DFT results

1. Mo2C (space group Pnnm), (101) surface, ending in Mo over C: r²SCAN scalar surface stress ½ Tr f (positive if tensile) 1.6 N/m
2. Ba₂Bi₃(011) surface (space group #71), terminated by half a layer of Bi, with Ba beneath: r2SCAN+rVV10 scalar surface stress ½ Tr f (positive if tensile) 0.5 N/m
3. TiVF6 (space group Fm-3m), (210) surface, ending in F (out of TiVF4) over half a plane of F, TiVF3 (out of TiVF4) and 2 F: r2SCAN+U scalar surface stress ½ Tr f (positive if tensile) -0.2 N/m
4. CaNiSn₂(100) surface (space group #63), CaNiSn₂-terminated, with CaNiSn₂ beneath: r²SCAN scalar surface stress ½ Tr f (positive if tensile) 1.6 N/m
5. Ta₃B₂(100) surface (space group #127), Ta-terminated, with B beneath: r²SCAN scalar surface stress ½ Tr f (positive if tensile) 2.9 N/m
6. Sr₃Zr₂O₇(110) surface (space group #139), terminated by half a layer of O, with Sr₃Zr₂O₃ beneath: r²SCAN scalar surface stress ½ Tr f (positive if tensile) 1.4 N/m
7. Ba8IrO2 (space group C2/m), (001) surface, ending in O over Ba: r2SCAN+rVV10 scalar surface stress ½ Tr f (positive if tensile) -0.1 N/m
8. LaIrPtAl₂(101) surface (space group #129), La-terminated, with IrAl beneath: r²SCAN scalar surface stress ½ Tr f (positive if tensile) 1.4 N/m